Relaxed structures from a DFT study of In on Ta's site at the 1/2⟨111⟩ screw dislocation in Ta (Im-3m)

They can include metastable forms and reference structures, such as a clean host or a free molecule. Learned potentials proposed many of the starting structures, and made any amorphous part.

The defect in the dipole's cell (InTa404), relaxed in PBEsol with the first 222 atoms held:
405
Lattice="20.1175 -20.9409 1.3583 20.1175 20.9409 -1.3583 0 0 8.5265" pbc="T T T"
Ta 11.43 10.471 -0.601
Ta 15.443 8.143 -0.408
Ta 23.479 8.151 -0.363
Ta 23.48 12.792 -0.355
Ta 19.458 5.823 -0.274
Ta 19.456 10.471 -0.34
Ta 19.476 1.164 -0.065
Ta 6.075 5.815 -0.018
Ta 15.485 -1.178 0.117
Ta 10.098 3.543 0.249
Ta 4.705 -1.177 0.336
Ta 10.095 8.146 0.263
Ta 11.452 -3.509 0.509
Ta 14.115 5.815 0.529
Ta 14.104 10.471 0.475
Ta 26.17 12.791 0.496
Ta 11.443 -8.153 0.598
Ta 18.118 8.146 0.607
Ta 22.138 10.472 0.596
Ta 8.746 1.156 0.714
Ta 4.737 3.485 0.741
Ta 22.137 5.828 0.661
Ta 22.138 15.115 0.682
Ta 18.129 3.491 0.756
Ta 7.401 -5.836 0.891
Ta 14.124 1.143 0.868
Ta 18.154 -1.172 1.024
Ta 22.176 -3.49 1.143
Ta 8.749 5.826 1.104
Ta 18.168 -5.827 1.238
Ta 3.366 -3.504 1.169
Ta 7.351 -1.213 1.179
Ta 22.187 -12.796 1.279
Ta 22.187 -8.145 1.292
Ta 14.141 -3.52 1.258
Ta 26.201 -10.47 1.424
Ta 14.135 -8.151 1.41
Ta 12.771 8.145 1.365
Ta 12.771 3.489 1.484
Ta 16.779 10.472 1.513
Ta 24.824 10.471 1.48
Ta 10.095 -5.832 1.634
Ta 10.096 -1.192 1.639
Ta 16.785 5.818 1.579
Ta 20.797 8.15 1.568
Ta 20.796 12.794 1.581
Ta 24.825 15.109 1.56
Ta 20.803 3.499 1.711
Ta 16.803 1.158 1.829
Ta 7.421 3.49 1.853
Ta 6.049 -3.521 2.023
Ta 20.829 -1.164 1.964
Ta 16.823 -3.507 2.117
Ta 12.84 -1.213 2.105
Ta 20.849 -10.471 2.239
Ta 20.847 -5.822 2.173
Ta 11.442 5.825 2.249
Ta 11.43 10.471 2.241
Ta 24.862 -12.799 2.291
Ta 16.826 -8.151 2.261
Ta 24.862 -8.143 2.306
Ta 12.789 -5.837 2.379
Ta 6.066 1.143 2.444
Ta 15.443 8.143 2.435
Ta 28.875 -10.47 2.5
Ta 23.479 8.151 2.48
Ta 19.456 10.471 2.502
Ta 23.48 12.792 2.488
Ta 11.444 1.152 2.59
Ta 15.453 3.483 2.594
Ta 19.458 5.823 2.568
Ta 8.746 -8.153 2.663
Ta 8.739 -3.509 2.764
Ta 19.476 1.164 2.777
Ta 6.075 5.815 2.825
Ta 19.502 -3.498 3.03
Ta 15.485 -1.178 2.959
Ta 23.519 -15.124 3.134
Ta 10.098 3.543 3.091
Ta 10.095 8.146 3.105
Ta 23.526 -10.471 3.228
Ta 19.508 -8.149 3.173
Ta 15.482 -5.833 3.197
Ta 23.52 -5.817 3.162
Ta 4.705 -1.177 3.178
Ta 14.104 10.471 3.317
Ta 26.17 12.791 3.339
Ta 27.534 -12.796 3.361
Ta 11.443 -8.153 3.44
Ta 11.452 -3.509 3.352
Ta 14.115 5.815 3.371
Ta 18.118 8.146 3.449
Ta 22.138 10.472 3.438
Ta 22.137 5.828 3.503
Ta 22.138 15.115 3.524
Ta 8.746 1.156 3.556
Ta 4.737 3.485 3.583
Ta 18.129 3.491 3.598
Ta 7.401 -5.836 3.733
Ta 14.124 1.143 3.71
Ta 18.154 -1.172 3.866
Ta 8.749 5.826 3.946
Ta 3.366 -3.504 4.011
Ta 22.176 -3.49 3.985
Ta 7.351 -1.213 4.021
Ta 22.187 -12.796 4.121
Ta 22.187 -8.145 4.134
Ta 18.168 -5.827 4.08
Ta 14.141 -3.52 4.1
Ta 12.771 8.145 4.207
Ta 26.201 -10.47 4.266
Ta 14.135 -8.151 4.252
Ta 12.771 3.489 4.326
Ta 24.824 10.471 4.322
Ta 16.785 5.818 4.422
Ta 20.797 8.15 4.41
Ta 16.779 10.472 4.355
Ta 20.796 12.794 4.423
Ta 24.825 15.109 4.402
Ta 10.095 -5.832 4.476
Ta 10.096 -1.192 4.481
Ta 20.803 3.499 4.553
Ta 16.803 1.158 4.671
Ta 7.421 3.49 4.695
Ta 20.829 -1.164 4.806
Ta 6.049 -3.521 4.865
Ta 12.84 -1.213 4.947
Ta 20.846 -5.822 5.015
Ta 16.823 -3.507 4.959
Ta 24.862 -12.799 5.134
Ta 20.849 -10.471 5.081
Ta 16.826 -8.151 5.103
Ta 24.862 -8.143 5.149
Ta 11.441 5.825 5.091
Ta 11.43 10.471 5.083
Ta 12.789 -5.837 5.221
Ta 28.875 -10.47 5.342
Ta 6.066 1.143 5.286
Ta 15.443 8.143 5.277
Ta 23.479 8.151 5.322
Ta 19.456 10.471 5.344
Ta 23.48 12.792 5.33
Ta 11.444 1.152 5.432
Ta 15.453 3.483 5.436
Ta 19.458 5.823 5.41
Ta 8.746 -8.153 5.505
Ta 8.739 -3.509 5.606
Ta 19.476 1.164 5.619
Ta 6.075 5.815 5.667
Ta 15.485 -1.178 5.801
Ta 19.502 -3.498 5.872
Ta 10.098 3.543 5.934
Ta 10.094 8.146 5.947
Ta 23.519 -15.124 5.976
Ta 19.508 -8.149 6.015
Ta 15.482 -5.833 6.039
Ta 23.52 -5.817 6.004
Ta 4.705 -1.177 6.02
Ta 23.526 -10.471 6.07
Ta 27.534 -12.796 6.204
Ta 11.452 -3.509 6.194
Ta 14.115 5.815 6.213
Ta 14.104 10.471 6.159
Ta 26.17 12.791 6.181
Ta 11.443 -8.153 6.282
Ta 22.137 5.828 6.345
Ta 18.118 8.146 6.291
Ta 22.138 10.472 6.28
Ta 8.746 1.156 6.398
Ta 4.736 3.485 6.425
Ta 18.129 3.491 6.441
Ta 22.138 15.115 6.365
Ta 7.401 -5.836 6.575
Ta 14.124 1.143 6.553
Ta 18.154 -1.172 6.708
Ta 22.176 -3.49 6.827
Ta 8.749 5.826 6.788
Ta 18.168 -5.827 6.922
Ta 3.366 -3.504 6.854
Ta 14.141 -3.52 6.942
Ta 7.351 -1.213 6.863
Ta 22.187 -12.796 6.963
Ta 22.187 -8.145 6.976
Ta 12.771 8.145 7.049
Ta 26.201 -10.47 7.108
Ta 14.135 -8.151 7.094
Ta 12.771 3.489 7.168
Ta 16.779 10.472 7.197
Ta 24.824 10.471 7.163
Ta 24.825 15.109 7.244
Ta 10.095 -5.832 7.318
Ta 10.096 -1.192 7.323
Ta 16.785 5.818 7.263
Ta 20.797 8.15 7.252
Ta 20.796 12.794 7.264
Ta 20.803 3.499 7.395
Ta 16.803 1.158 7.513
Ta 7.421 3.49 7.536
Ta 20.829 -1.164 7.649
Ta 6.049 -3.521 7.707
Ta 16.823 -3.507 7.802
Ta 12.839 -1.213 7.789
Ta 20.849 -10.471 7.924
Ta 16.826 -8.151 7.946
Ta 20.847 -5.822 7.858
Ta 11.442 5.825 7.933
Ta 24.862 -12.799 7.976
Ta 24.862 -8.143 7.991
Ta 12.789 -5.837 8.063
Ta 6.066 1.143 8.128
Ta 28.875 -10.47 8.185
Ta 8.746 -8.153 8.347
Ta 11.444 1.152 8.274
Ta 15.453 3.483 8.277
Ta 8.739 -3.509 8.448
Ta 19.502 -3.498 8.715
Ta 23.519 -15.124 8.819
Ta 23.52 -5.817 8.846
Ta 23.526 -10.471 8.913
Ta 19.508 -8.149 8.858
Ta 15.482 -5.833 8.882
Ta 27.534 -12.796 9.046
Ta 20.804 17.441 -1.098
Ta 27.517 10.47 -0.529
Ta 15.443 12.802 -0.397
Ta 19.458 15.122 -0.253
Ta 23.482 3.509 -0.216
Ta 34.341 3.622 -0.157
Ta 19.488 19.769 -0.014
Ta 30.225 5.808 0.289
Ta 27.534 -3.487 0.415
Ta 36.917 -1.147 0.394
Ta 30.18 1.201 0.386
Ta 27.535 -8.144 0.534
Ta 26.172 8.151 0.493
Ta 18.118 12.798 0.618
In 33.043 1.261 0.712
Ta 26.168 3.523 0.651
Ta 31.56 -5.823 0.785
Ta 18.122 17.457 0.786
Ta 22.151 1.173 0.875
Ta 26.183 -1.144 1.031
Ta 32.914 5.827 1.022
Ta 35.555 -3.459 1.134
Ta 31.553 -1.18 1.072
Ta 18.179 -15.106 1.217
Ta 18.169 -10.468 1.302
Ta 28.868 8.15 1.306
Ta 14.133 -12.776 1.407
Ta 26.192 -5.815 1.369
Ta 28.848 3.509 1.432
Ta 12.771 12.798 1.374
Ta 3.389 1.16 1.489
Ta 24.822 5.836 1.548
Ta 10.095 -10.472 1.633
Ta 30.212 -8.145 1.633
Ta 35.731 1.198 1.595
Ta 16.785 15.128 1.597
Ta 30.207 -3.542 1.651
Ta 20.803 17.44 1.744
Ta 24.818 1.179 1.788
Ta 20.837 -19.78 1.902
Ta 34.232 -5.807 1.904
Ta 16.85 -17.421 2.086
Ta 20.85 -15.117 2.147
Ta 24.85 -3.486 2.147
Ta 28.88 -1.152 2.147
Ta 31.54 3.497 2.056
Ta 31.56 8.149 2.086
Ta 16.826 -12.783 2.258
Ta 2.038 -1.175 2.278
Ta 34.232 -1.114 2.253
Ta 27.517 10.47 2.313
Ta 12.788 -10.47 2.433
Ta 27.517 5.838 2.371
Ta 15.443 12.8 2.444
Ta 28.867 -5.823 2.487
Ta 38.322 1.171 2.476
Ta 27.447 1.21 2.636
Ta 23.479 3.51 2.625
Ta 19.458 15.12 2.59
Ta 34.277 3.528 2.717
Ta 32.896 -3.48 2.85
Ta 19.477 19.769 2.831
Ta 23.5 -1.16 2.912
Ta 19.514 -17.436 2.993
Ta 30.204 5.836 3.139
Ta 15.481 -15.106 3.178
Ta 19.512 -12.79 3.161
Ta 36.905 -1.15 3.229
Ta 15.479 -10.467 3.263
Ta 27.532 -3.489 3.255
Ta 30.109 1.191 3.255
Ta 26.169 8.153 3.335
Ta 27.535 -8.144 3.375
Ta 26.159 3.525 3.494
Ta 18.119 12.796 3.46
Ta 31.559 -5.825 3.626
Ta 32.911 1.216 3.568
Ta 18.122 17.455 3.628
Ta 22.151 1.173 3.717
Ta 22.18 -17.449 3.944
Ta 31.535 -1.185 3.912
Ta 26.173 -1.146 3.874
Ta 32.904 5.82 3.859
Ta 35.569 -3.489 3.979
Ta 18.171 -15.11 4.058
Ta 18.167 -10.472 4.145
Ta 14.132 -12.789 4.248
Ta 26.189 -5.819 4.211
Ta 28.864 8.154 4.152
Ta 12.771 12.793 4.215
Ta 3.389 1.159 4.331
Ta 28.839 3.526 4.273
Ta 35.586 1.181 4.402
Ta 24.819 5.836 4.391
Ta 16.786 15.126 4.44
Ta 10.093 -10.47 4.474
Ta 30.212 -8.149 4.475
Ta 30.204 -3.545 4.487
Ta 24.815 1.182 4.631
Ta 20.8 17.442 4.585
Ta 34.23 -5.815 4.746
Ta 20.838 -19.781 4.753
Ta 16.825 -17.438 4.93
Ta 31.548 3.495 4.882
Ta 31.56 8.146 4.93
Ta 20.847 -15.118 4.99
Ta 24.849 -3.485 4.99
Ta 28.846 -1.161 4.995
Ta 16.822 -12.789 5.095
Ta 2.037 -1.175 5.122
Ta 34.219 -1.15 5.076
Ta 27.515 5.838 5.216
Ta 27.516 10.472 5.155
Ta 12.787 -10.474 5.276
Ta 28.863 -5.83 5.326
Ta 38.281 1.169 5.304
Ta 15.443 12.799 5.287
Ta 19.459 15.119 5.433
Ta 27.46 1.21 5.48
Ta 23.479 3.51 5.469
Ta 34.253 3.507 5.56
Ta 32.892 -3.508 5.691
Ta 19.476 19.775 5.671
Ta 19.5 -17.442 5.838
Ta 23.498 -1.157 5.755
Ta 15.483 -15.099 6.021
Ta 19.509 -12.791 6.002
Ta 30.205 5.835 5.971
Ta 15.48 -10.468 6.104
Ta 27.526 -3.494 6.099
Ta 36.906 -1.151 6.083
Ta 30.163 1.187 6.072
Ta 27.534 -8.144 6.218
Ta 26.172 8.151 6.179
Ta 26.166 3.523 6.336
Ta 18.117 12.798 6.302
Ta 32.932 1.176 6.381
Ta 31.557 -5.832 6.467
Ta 18.126 17.455 6.472
Ta 22.152 1.173 6.561
Ta 31.507 -1.237 6.729
Ta 26.179 -1.145 6.718
Ta 32.903 5.817 6.713
Ta 22.177 -17.451 6.786
Ta 35.569 -3.492 6.811
Ta 18.167 -15.116 6.897
Ta 18.169 -10.468 6.987
Ta 28.865 8.152 6.995
Ta 14.129 -12.786 7.087
Ta 26.189 -5.815 7.054
Ta 28.866 3.516 7.115
Ta 12.772 12.796 7.059
Ta 3.385 1.159 7.173
Ta 35.615 1.19 7.246
Ta 24.824 5.833 7.233
Ta 10.093 -10.471 7.317
Ta 30.212 -8.149 7.318
Ta 30.195 -3.558 7.331
Ta 16.784 15.132 7.285
Ta 24.824 1.181 7.471
Ta 20.83 -19.78 7.593
Ta 34.231 -5.815 7.592
Ta 31.585 3.486 7.704
Ta 16.821 -17.433 7.769
Ta 20.848 -15.119 7.83
Ta 24.848 -3.485 7.832
Ta 28.868 -1.136 7.845
Ta 31.56 8.143 7.772
Ta 16.826 -12.783 7.935
Ta 34.216 -1.161 7.901
Ta 2.038 -1.176 7.963
Ta 12.786 -10.471 8.117
Ta 38.273 1.172 8.145
Ta 27.523 5.835 8.058
Ta 28.863 -5.827 8.17
Ta 27.464 1.212 8.317
Ta 32.881 -3.493 8.532
Ta 23.502 -1.158 8.596
Ta 19.507 -17.441 8.678
Ta 15.504 -15.065 8.848
Ta 19.512 -12.789 8.845
Ta 15.48 -10.466 8.947
Ta 22.18 -17.45 9.628

The defect in the dipole's cell (InTa404), relaxed in PBEsol with the first 222 atoms held:
405
Lattice="20.1175 -20.9409 1.3583 20.1175 20.9409 -1.3583 0 0 8.5265" pbc="T T T"
Ta 20.804 17.443 -1.094
Ta 27.516 10.471 -0.531
Ta 23.479 8.151 -0.363
Ta 23.48 12.792 -0.355
Ta 19.458 5.823 -0.274
Ta 19.456 10.471 -0.34
Ta 19.476 1.164 -0.065
Ta 19.476 19.778 -0.01
Ta 15.485 -1.178 0.117
Ta 10.098 3.543 0.249
Ta 4.705 -1.177 0.336
Ta 30.211 5.833 0.265
Ta 11.452 -3.509 0.509
Ta 26.17 8.152 0.489
Ta 26.17 12.791 0.496
Ta 11.443 -8.153 0.598
Ta 18.118 8.146 0.607
Ta 22.138 10.472 0.596
Ta 8.746 1.156 0.714
Ta 4.737 3.485 0.741
Ta 22.137 5.828 0.661
Ta 22.138 15.115 0.682
Ta 18.129 3.491 0.756
Ta 7.401 -5.836 0.891
Ta 14.124 1.143 0.868
Ta 18.154 -1.172 1.024
Ta 32.905 5.837 1.008
Ta 18.167 -15.114 1.217
Ta 3.366 -3.504 1.169
Ta 7.351 -1.213 1.179
Ta 18.167 -10.471 1.303
Ta 14.141 -3.52 1.258
Ta 28.863 8.154 1.301
Ta 14.135 -12.79 1.402
Ta 14.135 -8.151 1.41
Ta 3.385 1.16 1.489
Ta 12.771 3.489 1.484
Ta 24.823 5.833 1.543
Ta 24.824 10.471 1.48
Ta 10.094 -10.47 1.628
Ta 10.095 -5.832 1.634
Ta 10.096 -1.192 1.639
Ta 16.785 5.818 1.579
Ta 20.797 8.15 1.568
Ta 20.796 12.794 1.581
Ta 24.825 15.109 1.56
Ta 20.803 3.499 1.711
Ta 20.804 17.443 1.748
Ta 16.803 1.158 1.829
Ta 20.829 -19.777 1.908
Ta 7.421 3.49 1.853
Ta 6.049 -3.521 2.023
Ta 16.822 -17.436 2.087
Ta 20.845 -15.119 2.147
Ta 16.823 -3.507 2.117
Ta 12.84 -1.213 2.105
Ta 31.56 8.154 2.078
Ta 16.825 -12.791 2.253
Ta 16.826 -8.151 2.261
Ta 2.035 -1.172 2.281
Ta 27.516 10.471 2.311
Ta 12.789 -10.47 2.43
Ta 12.789 -5.837 2.379
Ta 6.066 1.143 2.444
Ta 27.517 5.838 2.362
Ta 38.271 1.172 2.46
Ta 23.479 8.151 2.48
Ta 19.456 10.471 2.502
Ta 23.48 12.792 2.488
Ta 11.444 1.152 2.59
Ta 15.453 3.483 2.594
Ta 19.458 5.823 2.568
Ta 8.746 -8.153 2.663
Ta 8.739 -3.509 2.764
Ta 19.476 1.164 2.777
Ta 19.476 19.778 2.833
Ta 19.501 -17.442 2.993
Ta 15.485 -1.178 2.959
Ta 10.098 3.543 3.091
Ta 30.211 5.833 3.107
Ta 15.48 -15.108 3.181
Ta 19.509 -12.793 3.16
Ta 15.482 -5.833 3.197
Ta 4.705 -1.177 3.178
Ta 15.481 -10.47 3.261
Ta 26.17 8.152 3.331
Ta 26.17 12.791 3.339
Ta 11.443 -8.153 3.44
Ta 11.452 -3.509 3.352
Ta 18.118 8.146 3.449
Ta 22.138 10.472 3.438
Ta 22.137 5.828 3.503
Ta 22.138 15.115 3.524
Ta 8.746 1.156 3.556
Ta 4.737 3.485 3.583
Ta 18.129 3.491 3.598
Ta 7.401 -5.836 3.733
Ta 14.124 1.143 3.71
Ta 32.905 5.837 3.85
Ta 22.175 -17.45 3.944
Ta 18.154 -1.172 3.866
Ta 3.366 -3.504 4.011
Ta 7.351 -1.213 4.021
Ta 18.167 -15.114 4.059
Ta 18.167 -10.471 4.145
Ta 14.141 -3.52 4.1
Ta 28.863 8.154 4.143
Ta 14.135 -12.79 4.245
Ta 14.135 -8.151 4.252
Ta 3.385 1.16 4.331
Ta 12.771 3.489 4.326
Ta 24.824 10.471 4.322
Ta 16.785 5.818 4.422
Ta 24.823 5.833 4.386
Ta 20.797 8.15 4.41
Ta 20.796 12.794 4.423
Ta 24.825 15.109 4.402
Ta 10.094 -10.47 4.47
Ta 10.095 -5.832 4.476
Ta 10.096 -1.192 4.481
Ta 20.803 3.499 4.553
Ta 20.804 17.443 4.59
Ta 16.803 1.158 4.671
Ta 7.421 3.49 4.695
Ta 20.829 -19.777 4.751
Ta 16.822 -17.436 4.93
Ta 6.049 -3.521 4.865
Ta 12.84 -1.213 4.947
Ta 31.56 8.154 4.92
Ta 20.845 -15.119 4.989
Ta 16.823 -3.507 4.959
Ta 16.824 -12.791 5.095
Ta 16.826 -8.151 5.103
Ta 2.035 -1.172 5.123
Ta 12.789 -5.837 5.221
Ta 27.517 5.837 5.204
Ta 27.516 10.471 5.153
Ta 12.789 -10.47 5.272
Ta 6.066 1.143 5.286
Ta 38.271 1.172 5.302
Ta 23.479 8.151 5.322
Ta 19.456 10.471 5.344
Ta 23.48 12.792 5.33
Ta 11.444 1.152 5.432
Ta 15.453 3.483 5.436
Ta 19.458 5.823 5.41
Ta 8.746 -8.153 5.505
Ta 8.739 -3.509 5.606
Ta 19.476 1.164 5.619
Ta 19.476 19.778 5.675
Ta 19.501 -17.442 5.835
Ta 15.485 -1.178 5.801
Ta 10.098 3.543 5.934
Ta 30.211 5.833 5.949
Ta 15.48 -15.108 6.023
Ta 19.509 -12.793 6.002
Ta 15.482 -5.833 6.039
Ta 4.705 -1.177 6.02
Ta 15.481 -10.47 6.103
Ta 11.452 -3.509 6.194
Ta 26.17 8.152 6.173
Ta 26.17 12.791 6.181
Ta 11.443 -8.153 6.282
Ta 22.137 5.828 6.345
Ta 18.118 8.146 6.291
Ta 22.138 10.472 6.28
Ta 8.746 1.156 6.398
Ta 4.736 3.485 6.425
Ta 18.129 3.491 6.441
Ta 22.138 15.115 6.365
Ta 7.401 -5.836 6.575
Ta 14.124 1.143 6.553
Ta 18.154 -1.172 6.708
Ta 32.905 5.837 6.692
Ta 22.175 -17.45 6.786
Ta 18.167 -15.114 6.901
Ta 3.366 -3.504 6.854
Ta 14.141 -3.52 6.942
Ta 7.351 -1.213 6.863
Ta 18.167 -10.471 6.987
Ta 28.863 8.154 6.985
Ta 14.135 -12.79 7.087
Ta 14.135 -8.151 7.094
Ta 3.385 1.16 7.173
Ta 12.771 3.489 7.168
Ta 24.823 5.833 7.227
Ta 24.824 10.471 7.163
Ta 24.825 15.109 7.244
Ta 10.094 -10.47 7.313
Ta 10.095 -5.832 7.318
Ta 10.096 -1.192 7.323
Ta 16.785 5.818 7.263
Ta 20.797 8.15 7.252
Ta 20.796 12.794 7.264
Ta 20.803 3.499 7.395
Ta 16.803 1.158 7.513
Ta 7.421 3.49 7.536
Ta 20.829 -19.777 7.593
Ta 6.049 -3.521 7.707
Ta 16.822 -17.436 7.772
Ta 20.845 -15.119 7.831
Ta 16.823 -3.507 7.802
Ta 12.839 -1.213 7.789
Ta 31.56 8.154 7.762
Ta 16.824 -12.791 7.938
Ta 16.826 -8.151 7.946
Ta 2.035 -1.172 7.965
Ta 27.517 5.838 8.046
Ta 12.789 -10.47 8.114
Ta 12.789 -5.837 8.063
Ta 6.066 1.143 8.128
Ta 38.271 1.173 8.144
Ta 8.746 -8.153 8.347
Ta 11.444 1.152 8.274
Ta 15.453 3.483 8.277
Ta 8.739 -3.509 8.448
Ta 19.501 -17.442 8.678
Ta 19.508 -12.793 8.845
Ta 15.48 -15.108 8.865
Ta 15.481 -10.47 8.946
Ta 15.482 -5.833 8.882
Ta 22.175 -17.45 9.629
Ta 11.432 10.471 -0.603
Ta 15.447 8.142 -0.407
Ta 15.447 12.795 -0.389
Ta 23.48 3.51 -0.218
Ta 19.46 15.121 -0.248
Ta 34.257 3.521 -0.124
Ta 6.073 5.811 -0.016
Ta 30.208 1.204 0.273
Ta 10.096 8.14 0.265
Ta 27.514 -3.433 0.408
Ta 36.922 -1.159 0.41
Ta 14.114 5.816 0.528
Ta 14.109 10.467 0.478
Ta 27.496 -8.234 0.572
Ta 26.164 3.525 0.64
Ta 18.121 12.797 0.62
Ta 32.957 1.212 0.722
Ta 31.611 -5.832 0.839
Ta 18.131 17.453 0.797
Ta 22.151 1.174 0.874
Ta 26.171 -1.117 1.039
Ta 22.181 -3.492 1.136
Ta 8.749 5.823 1.106
Ta 18.171 -5.827 1.237
Ta 35.569 -3.483 1.157
Ta 31.561 -1.166 1.157
Ta 22.185 -12.798 1.278
Ta 22.19 -8.143 1.286
Ta 26.182 -10.503 1.438
Ta 26.21 -5.816 1.352
Ta 28.853 3.516 1.391
Ta 12.774 8.142 1.365
Ta 12.769 12.796 1.382
Ta 16.78 10.472 1.516
Ta 30.217 -8.169 1.643
Ta 30.213 -3.529 1.641
Ta 35.602 1.177 1.562
Ta 16.786 15.125 1.608
Ta 24.821 1.181 1.784
Ta 34.252 -5.818 1.932
Ta 20.831 -1.164 1.962
Ta 31.567 3.509 1.979
Ta 24.865 -3.491 2.131
Ta 20.849 -10.47 2.238
Ta 20.848 -5.821 2.168
Ta 28.86 -1.157 2.161
Ta 11.442 5.822 2.249
Ta 11.439 10.459 2.245
Ta 24.859 -12.802 2.296
Ta 24.869 -8.138 2.296
Ta 34.235 -1.147 2.293
Ta 15.446 8.142 2.435
Ta 28.874 -10.472 2.502
Ta 28.875 -5.825 2.535
Ta 15.439 12.799 2.455
Ta 27.47 1.218 2.637
Ta 23.481 3.509 2.623
Ta 19.461 15.121 2.594
Ta 34.257 3.52 2.717
Ta 6.074 5.813 2.826
Ta 32.883 -3.501 2.886
Ta 23.502 -1.161 2.909
Ta 19.502 -3.498 3.028
Ta 23.518 -15.126 3.135
Ta 30.207 1.195 3.114
Ta 10.092 8.145 3.106
Ta 23.523 -10.467 3.228
Ta 19.508 -8.149 3.17
Ta 23.514 -5.816 3.156
Ta 27.535 -3.49 3.24
Ta 36.92 -1.16 3.253
Ta 14.111 10.473 3.32
Ta 27.538 -12.797 3.366
Ta 27.54 -8.145 3.387
Ta 14.117 5.812 3.371
Ta 26.164 3.525 3.482
Ta 18.119 12.797 3.464
Ta 32.958 1.214 3.563
Ta 18.13 17.451 3.64
Ta 31.556 -5.828 3.67
Ta 22.15 1.173 3.716
Ta 26.18 -1.133 3.876
Ta 8.749 5.824 3.946
Ta 22.184 -3.489 3.978
Ta 35.562 -3.485 4.001
Ta 31.557 -1.156 3.999
Ta 22.185 -12.796 4.122
Ta 22.193 -8.144 4.129
Ta 18.167 -5.827 4.08
Ta 26.191 -5.808 4.18
Ta 28.854 3.514 4.232
Ta 12.775 8.141 4.205
Ta 12.766 12.801 4.234
Ta 26.194 -10.48 4.268
Ta 35.602 1.178 4.405
Ta 16.781 10.471 4.356
Ta 30.208 -8.147 4.48
Ta 30.199 -3.541 4.483
Ta 16.784 15.126 4.451
Ta 24.82 1.182 4.622
Ta 34.238 -5.815 4.762
Ta 20.829 -1.164 4.802
Ta 31.568 3.512 4.82
Ta 20.848 -5.82 5.011
Ta 24.852 -3.483 4.979
Ta 28.867 -1.149 5.004
Ta 24.861 -12.8 5.136
Ta 20.849 -10.469 5.078
Ta 24.868 -8.136 5.149
Ta 34.24 -1.146 5.135
Ta 11.443 5.821 5.091
Ta 11.45 10.439 5.074
Ta 28.877 -10.469 5.349
Ta 28.853 -5.826 5.305
Ta 15.446 8.14 5.278
Ta 15.444 12.799 5.296
Ta 19.458 15.121 5.436
Ta 27.467 1.216 5.479
Ta 23.482 3.506 5.467
Ta 34.259 3.525 5.559
Ta 32.876 -3.499 5.733
Ta 23.503 -1.155 5.749
Ta 6.075 5.812 5.668
Ta 19.501 -3.497 5.871
Ta 23.52 -15.123 5.978
Ta 19.507 -8.148 6.014
Ta 23.5 -5.814 5.985
Ta 30.203 1.208 5.956
Ta 10.092 8.136 5.952
Ta 23.524 -10.471 6.068
Ta 27.519 -3.458 6.072
Ta 36.92 -1.16 6.094
Ta 27.534 -12.8 6.207
Ta 27.532 -8.161 6.226
Ta 14.116 5.812 6.213
Ta 14.115 10.467 6.164
Ta 26.164 3.525 6.324
Ta 18.119 12.797 6.306
Ta 32.961 1.221 6.405
Ta 31.539 -5.829 6.498
Ta 18.13 17.451 6.482
Ta 22.149 1.174 6.559
Ta 26.185 -1.139 6.723
Ta 22.179 -3.486 6.823
Ta 35.565 -3.486 6.843
Ta 31.573 -1.13 6.839
Ta 8.749 5.821 6.789
Ta 18.169 -5.827 6.921
Ta 22.185 -12.796 6.963
Ta 22.187 -8.147 6.972
Ta 26.149 -5.806 7.009
Ta 26.201 -10.466 7.115
Ta 28.852 3.518 7.075
Ta 12.775 8.141 7.054
Ta 12.774 12.79 7.071
Ta 35.604 1.179 7.248
Ta 16.782 10.47 7.199
Ta 30.253 -8.236 7.298
Ta 30.231 -3.481 7.299
Ta 16.783 15.124 7.289
Ta 24.817 1.182 7.462
Ta 34.214 -5.817 7.606
Ta 20.828 -1.163 7.646
Ta 31.567 3.513 7.664
Ta 24.86 -3.477 7.818
Ta 28.865 -1.132 7.846
Ta 20.847 -10.47 7.922
Ta 20.852 -5.821 7.858
Ta 11.442 5.821 7.933
Ta 24.86 -12.801 7.973
Ta 24.863 -8.144 7.987
Ta 34.244 -1.145 7.978
Ta 28.875 -10.487 8.189
In 28.875 -5.872 8.189
Ta 27.466 1.223 8.32
Ta 32.881 -3.493 8.573
Ta 23.5 -1.158 8.592
Ta 19.503 -3.498 8.713
Ta 23.518 -15.126 8.82
Ta 23.541 -5.815 8.836
Ta 23.518 -10.472 8.909
Ta 19.509 -8.149 8.855
Ta 27.536 -12.806 9.047
